trigonal GeW₁₈S₃₅ (space group #156) | vdW-DF3-opt2 | density: 7.78 g/cm³ | energy above competing phases: 41 meV/atom
tetragonal MnRuIrSn (space group #131) | r²SCAN | calculated band gap: 0.00 eV
rhombohedral La₃As₅O₁₂ (space group #146), (101̄0) slab | r²SCAN | surface energy: 0.55 J/m²
spinel LiTi₂O₄ | r²SCAN | energy of formation: -3.10 eV per atom
orthorhombic MgZnAl₄As₄Te₂ (space group #31) | r²SCAN | energy of formation: -0.63 eV per atom
rhombohedral Cu₂MgAl₃PS₅ (space group #160) | HSE | calculated band gap: 0.00 eV
orthorhombic Sc₂TeS₂ (space group #43) | HSE | calculated least direct gap: 1.34 eV | calculated band gap with spin-orbit coupling: 1.13 eV
triclinic CaU₂O₂Cl₁₀ (space group #2) | r2SCAN+rVV10 | net moment: 0.00 μB per atom
trigonal Rb₂K₄SeS₂ (space group #164) | HSE | volume: 37.2 Å³ per atom
BaSrTi2O6 (space group I4mm) | HSE | calculated band gap: 3.34 eV [experiment: Ba0.5Sr0.5TiO3 (alloy, Pm-3m): optical gap 3.2 eV (film, spin-coated at 8000 rpm on Si(100), annealed 850 C, reflectance Tauc plot)]
tetragonal ZrPd₅Si (space group #123) | r²SCAN | net moment: 0.00 μB per atom
hexagonal Na₃Al₂H₆F₃ (space group #176) | HSE | calculated band gap: 5.16 eV
cubic PdGe₂ (space group #205), (111) slab | r2SCAN+rVV10 | surface energy: 0.72 J/m²
triclinic CuZn₇Ge₈N₁₆ (space group #1) | r²SCAN | density: 6.08 g/cm³ | energy above competing phases: 42 meV/atom | cohesive energy: 4.07 eV/atom
triclinic Cs₂K₃Li₃BaMgNi₂As₄S₄ (space group #2) | r2SCANh | calculated band gap: 1.32 eV
cubic Ni₂AlO₄ (space group #227), (100) slab | r²SCAN | surface energy: 1.20 J/m²